LaYS3 (space group P3m1) was studied in PBE (remark: without LO-TO splitting), where its highest optical phonon frequency at Γ equals 279 cm^-1.
Within PBE, a two-dimensional crystal of C (uniaxially strained in-plane by +1%, normal to a shortest lattice vector, remaining dimensions unchanged) (remark: doubtful: the k-mesh, or the interpolation on it, may be too coarse; without LO-TO splitting) is found to have a highest optical phonon frequency at Γ of 1561 cm^-1.
ZrW4N5 (space group I4/m) was studied in r²SCAN, where its average volume per atom equals 10.8 Å³ per atom.
BaHfO2S (space group P4/mmm) was studied in PBEsol, where its electron band mass equals 0.37 mₑ.
In2 Ni1 (space group P-3m1) was studied in r²SCAN, where its heat of formation equals 0.08 eV/atom.
Within PET-OMat-S (machine-learned potential), C1 Si14 Sn1 (space group P-42m) is found to have a c44 of 69.55 GPa.
Within rev-vdW-DF2, Hf1 N2 Zr1 (space group P4/mmm) (uniaxial [100] strain of -2%) (remark: without LO-TO splitting) is found to have a highest optical phonon frequency at Γ of 543 cm^-1.
A sheet of Ge2PBr (+2% biaxial strain in its plane) was studied in LDA, where its electron band mass equals 0.18 mₑ.